First-principles data

## interstitial Ca in amorphous SiO2, Fermi level at mid-gap
HSE06 on r²SCAN geometries results
remark: not checked against measurements; a learned potential made the glass
energetically favoured charge state: 2 e